InB3N3P [R3m] / r²SCAN / ρ_calc: 4.738 g/cm^3 / mean nearest-neighbour (NN) spacing: 1.616 Å / a-axis length: 2.992 Å / c-axis lattice parameter: 29.87 Å / ⟨dNN⟩ (In site, 3-fold coordination): 2.050 Å
Zn3InAlS6 [R3] / r²SCAN / ρ_calc: 3.717 g/cm^3 / mean nearest-neighbour (NN) spacing: 2.295 Å / a-axis length: 6.627 Å / c-axis lattice parameter: 18.69 Å / avg. distance from S to its 3 NNs: 2.349 Å